Computed values

one Ru atom on free-standing monolayer 1H-MoSe2 with O in place of one Se of the upper face / r2SCAN+rVV10 (remark: this method missed its lab check) / E_b at the lowest-energy site, relative to the free atom (positive = bound) 2.86 eV / transition-state energy for penetration relative to the free atom -1.31 eV / energy relative to bulk Ru at its deepest site 3.81 eV / energy relative to bulk Ru at the transition state for passing through 5.36 eV / energy relative to an adatom on the pristine sheet at its deepest site -0.40 eV / energy relative to an adatom on the pristine sheet at the transition state for passing through 1.16 eV
Al (aluminum) in Fm-3m, Ru-Ru pair (Ru on Al's site), 108-site supercell, 4.03 Å apart, on lattice sites 3.99 Å apart, sharing 4 host neighbours / PBEsol on rescaled r2SCAN geometries (remark: the same calculation in r2SCAN missed its lab check on indium's pairs in Cu and Ag; takes r2SCAN's k-mesh correction, which is too large for this functional; the interaction reaches far, so further shells and periodic images may matter; may not be converged with the k-mesh) / binding energy of the complex (positive if association is favoured) 0.115 eV
one Rh atom on free-standing graphene with a divacancy rebuilt as three pentagons and three heptagons / r2SCAN+rVV10 (remark: this method missed its lab check) / E_b at the lowest-energy site, relative to the free atom (positive = bound) 2.84 eV / transition-state energy for penetration relative to the free atom 0.50 eV / energy relative to bulk Rh at its deepest site 2.95 eV / energy relative to bulk Rh at the transition state for passing through 6.29 eV / energy relative to an adatom on the pristine sheet at its deepest site -1.45 eV / energy relative to an adatom on the pristine sheet at the transition state for passing through 1.89 eV
single Zr atom on suspended graphene with a one-ring pore (six C atoms removed) and O substituted at its 6 rim sites / HSE06+rVV10 on r2SCAN+rVV10 geometries (remark: the same calculation in r2SCAN+rVV10 missed its lab check; a lower state that displaces an atom of the sheet isn't counted) / E_b at the lowest-energy site, relative to the free atom (positive = bound) 5.24 eV / energy relative to an adatom on the pristine sheet at its deepest site -3.23 eV
Y single atom + 21.8° 5/7 tilt GB (B-B bonds) in free-standing h-BN monolayer / rev-vdW-DF2 on r2SCAN+rVV10 geometries (remark: the same calculation in r2SCAN+rVV10 missed its lab check) / E_b at the lowest-energy site, relative to the free atom (positive = bound) 1.97 eV / transition-state energy for penetration relative to the free atom 2.51 eV / energy relative to an adatom on the pristine sheet at its deepest site -1.40 eV / energy relative to an adatom on the pristine sheet at the transition state for passing through 3.08 eV
lone ruthenium (Ru) atom on free-standing pristine graphene, lattice stretched 2% in both in-plane directions / r2SCAN+rVV10 (remark: this method missed its lab check) / E_b at the lowest-energy site, relative to the free atom (positive = bound) 1.70 eV / energy relative to bulk Ru at its deepest site 4.97 eV
CuAl₂ (copper dialuminide) in I4/mcm, O-O pair (interstitial O), θ phase structure, 96-site supercell, 4.42 Å apart, sharing no host neighbours, each O beside 4 Al / RPBE on rescaled r2SCAN geometries (remark: not checked against measurements) / binding energy of the complex (positive if association is favoured) -0.060 eV
one Cu atom on a free-standing 1H-MoS₂ sheet with an O impurity on one S site of the upper surface / RPBE on r2SCAN+rVV10 geometries (remark: the same calculation in r2SCAN+rVV10 missed its lab check) / E_b at the lowest-energy site, relative to the free atom (positive = bound) 0.77 eV / transition-state energy for penetration relative to the free atom 3.95 eV / energy relative to an adatom on the pristine sheet at its deepest site 0.01 eV / energy relative to an adatom on the pristine sheet at the transition state for passing through 4.72 eV